Computed values

compound; space group; method; remark; NH3 dissociation TS energy (r2SCAN) [eV]
HfSm2N3(101) surface; P2_1/m, #11; r²SCAN; on (101), N next to Hf, H to Hf, N and Sm, at a higher saddle than the lowest, with the bond at 1.31 Å; -0.22